Computed values

[r2SCAN+rVV10] CoNiPt4(101) slab in P4/mmm, t_film = 10.5 Å: density of states within about 0.2 eV of the Fermi level = 0.756 states/eV per atom, spin polarisation near the Fermi level = -44.06 %, largest spin moment on one atom = 2.289 μB
[HSE06] AsBaGe(11-20) slab in P-6m2, t_film = 9.2 Å: calculated band gap = 0.0 eV
[B3LYP] kesterite copper zinc tin selenide in I-4, cobalt dopant on a tin site, 1-in-5 replacement: calculated widest gap near the Fermi level = 0.396 eV, net spin moment of the cell = 1 μB, largest spin moment on one atom = 2.254 μB [experiment: undoped Cu2ZnSnSe4 (tetragonal, I-4): band gap 1.0 eV]
[HSE06] Au4CuGa2Sr(10-10) slab in R-3m, t_film = 3.8 Å (remark: doubtful): work function = 4.1 eV
[MACE-MPA-0 (machine-learned potential)] Mn5Si3-type Si3Zr5, bismuth dopant on a zirconium site (8-fold site), 1-in-20 replacement: substitution energy = 2.6 eV
[LDA] Pd7Ru in Fm-3m, neutral interstitial oxygen atom, 32-site supercell, μ_Ru at the Ru-rich limit (remark: doubtful: it includes the strain energy of another functional's geometry): formation energy = -0.6 eV
[HSE06] ordered BaSe0.5Te0.5(010) slab in Pmmn, t_film = 10.2 Å: electron affinity = 2.2 eV
[SevenNet-l3i5 (machine-learned potential)] cobalt cyanamide in P6_3/mmc, neutral carbon-on-nitrogen antisite, 32-atom supercell, elemental reference states: formation energy = 1.4 eV
[r²SCAN] ordered ZrIn0.5Al0.5(100) slab in I-4m2, t_film = 10.4 Å: work function = 3.8 eV
[MACE-MPA-0 (machine-learned potential)] Al7Ta in Fm-3m, neutral aluminum-on-tantalum antisite, 64-site supercell, μ_Al at the Al-rich limit: formation energy = 0.0 eV
[GGA-PBEsol] GeO8SnZn4 in C2/m, neutral missing zinc atom (6-fold site), periodic cell with 28 atoms (remark: doubtful: the moment doesn't fit the electron count, so bands are partly filled on this k-mesh): net spin moment of the cell = 1.844 μB, largest spin moment on one atom = 0.336 μB
[HSE06] Ba4InO(001) slab in I4_1/a, t_film = 13.5 Å (remark: doubtful: it includes the strain energy of another functional's geometry): surface energy = 0.3 J/m²
[PBEsol+DMFT] niobium diboride in P-3m1, selenium dopant on a boron site, 1-in-36 replacement: largest lasting moment of a d shell in the paramagnet = 0.102 μB, largest instantaneous moment of a d shell = 1.692 μB
[PET-OMAD-S (machine-learned potential)] AsCa2GaGe in P2_1/m, phosphorus dopant on a germanium site, 1-in-6 replacement: substitution energy = -0.6 eV
[v2-sregTM] AuC3V4 in P6_3/mmc: density of states within about 0.4 eV of the Fermi level = 0.578 states/eV per atom
[GGA-PBEsol] GaBSi4P2 in I-4: longitudinal speed of sound in a polycrystal = 8.026 km/s, transverse speed of sound in a polycrystal = 4.849 km/s, elastic Debye temperature = 616.4 K
[HSE06] PdSe6WZr, arsenic dopant on a selenium site (site 4 of 6) in a sheet, 1-in-18 replacement (remark: doubtful): work function = 5.5 eV
[MS-B86bl] In2MgRh3 in P-3m1, lead dopant on an indium site, 1-in-12 replacement: density of states within about 0.4 eV of the Fermi level = 0.270 states/eV per atom
[HSE06] CoRh8(001) slab in I4/mmm, t_film = 5.6 Å (remark: not the ground state; doubtful: it includes the strain energy of another functional's geometry): surface energy = 2.4 J/m²
[HSE06] B19 VPt in Pmma, (001) surface, 19.0 Å film: density of states within about 0.2 eV of the Fermi level = 0.761 states/eV per atom
[HSE06] CoRhTaZn(100) slab in I-4m2, t_film = 8.0 Å: work function = 4.6 eV
[HSE06] SrLa3Pd4As4 in C2/m: volume = 23 Å³ per atom
[HSE06] KNaPdSe2(110) slab in Cmc2_1, t_film = 14.3 Å (remark: doubtful: it includes the strain energy of another functional's geometry): surface energy = 0.9 J/m²
[r²SCAN] LaAg2Al2 in I4/mmm, (100) surface, 9.0 Å film: density of states within about 0.2 eV of the Fermi level = 0.659 states/eV per atom
[HSEsol] Ge2PdPt3 in Pmc2_1, neutral palladium-on-germanium antisite (next to 4 Pd and 5 Pt), periodic cell with 24 atoms: density of states within about 0.4 eV of the Fermi level = 0.318 states/eV per atom
[HSE06] CuGe2Pd8(001) slab in Immm, t_film = 17.2 Å: calculated band gap = 0.0 eV
[r²SCAN] CdMgO4Zn2 in I-42m, neutral missing cadmium atom, 32-atom supercell, elemental reference states (remark: doubtful: the cell, or its vacuum, may be too small for this result): formation energy = 4.9 eV
[HSE12s] AlCu3Nb2(10-10) slab in P6_3/mmc, t_film = 4.3 Å: calculated band gap = 0.0 eV
[HSE06] rock-salt zinc monoxide, nitrogen dopant on an oxygen site, 25% N-doped: calculated gap between filled and empty levels = 0.000 eV, net spin moment of the cell = 1 μB, largest spin moment on one atom = 0.552 μB
[HSE06] In2O6SnSr(11-20) slab in R-3, t_film = 8.3 Å: surface energy = 1.0 J/m²
[r2SCAN+D3(BJ)] Ga8As7Sb in Pm, neutral Ga vacancy (site 2 of 8), 32-atom cell, from the pure elements (remark: doubtful: it includes the strain energy of another functional's geometry): formation energy = 3.3 eV
[r²SCAN] NbPt6Ta2W3 in C2/m: volume = 16 Å³ per atom